[r2SCAN+rVV10] otherwise H-passivated Si(001)-(2×1) surface, band of the antisymmetric deformation of GeH3 bonded to Ge (4 modes per cell) at the reacting site after the step Ge2H6(g) → GeH3* + GeH3* (at the two atoms of one dimer (bare Ge and bare Ge)), 2.4 nm² surface cell (remark: the product may have lower forms): intensity-weighted average harmonic wavenumber = 875 cm-1, harmonic wavenumber after deuteration (H → D) = 622 cm-1
[GGA-PBEsol] a-SiO2 (4.1 OH/nm²), band of the Si-H stretch of SiH2 bonded to two O (2 modes per cell) at the reacting site after the step O-H* + O-SiH3* → (O)2SiH2* + H2 (earlier: SiH3(NiPr2) binds at O-H and loses NiPr2 as HNiPr2), 1.5 nm² surface cell (remark: such values missed their lab check in r2SCAN+rVV10; one small patch, and a learned potential made the glass; the product may have lower forms): intensity-weighted average harmonic wavenumber = 2190 cm-1